Computed values

GGA-PBEsol run on Rb6H4IBr (C2/m, No. 12) finished: G_H = 7.03 GPa, VRH-averaged elastic modulus E = 17.43 GPa, Poisson's ratio (Hill) = 0.241, longitudinal wave speed c_L in a polycrystal = 2.567 km/s, shear sound speed (polycrystalline) = 1.500 km/s